Calculations on HF(ads) → F(ads) + H(ads) on Mo(110) with 7.1 F atoms per nm² preadsorbed (1.12 nm² cell) with harmonic transition-state theory on rev-vdW-DF2 (remark: this method missed its lab check on clean surfaces' barriers; any barrier to entering the layer is left out) yield a common logarithm of the reaction probability per surface collision from the gas phase at 300 °C, layer blocking not included of -3.3.
With harmonic transition-state theory on RPBE//rev-vdW-DF2, we obtain for the reaction Ru(tmm)(CO)3* → Ru(CO)3* + tmm* on Ru(0001) precovered with 10.1 H per nm² (1.59 nm² cell, tmm: trimethylenemethane) (remark: the search may have missed a lower arrangement of the layer; DFT didn't follow the whole path; may be too fast, as any rise to the separated fragments isn't counted) a common logarithm of the reaction probability per surface collision from the gas phase at 300 °C, layer blocking not included of -8.1.
With harmonic transition-state theory on RPBE//rev-vdW-DF2, we obtain for dissociation of adsorbed O2 into 2 adsorbed O atoms on Rh(111) at a Cl precoverage of 6.0 nm⁻² (1.01 nm² cell) (remark: any barrier to entering the layer is left out) a common logarithm of the reaction probability per surface collision from the gas phase at 300 °C, layer blocking not included of -3.0.